DFT results

Q: What does DD-PBE0 on HSE06 geometries give for Cu_{C} in diamond (carbon) (charge -1, spin 1, about C2v symmetry, nucleus: C with 3 C at 1.50 Å and 1 Cu at 1.81 Å, 1.81 Å from the atom with the most spin, mean of 2 alike)?
A: The ¹³C Fermi contact term a is 42.5 MHz, the axial component b of the carbon-13 hyperfine tensor (A∥ = a + 2b) is 20.9 MHz and the net spin within the atom's Voronoi cell is 0.336 electrons.

Task: estimate the PBEsol on HSE06 geometries result for the Oᵢ-Nᵢ complex in 4H-carborundum (4H polytype, charge 0, spin 1/2, about Cs symmetry, nucleus: C with 4 Si at 1.84 to 1.93 Å, 3.14 Å from the atom with the most spin, mean of 2 alike) (remark: this charge is never the stable one).
Answer: ¹³C Fermi contact term a 29.3 MHz, axial component b of the carbon-13 hyperfine tensor (A∥ = a + 2b) 4.67 MHz and net spin within the atom's Voronoi cell 0.046 electrons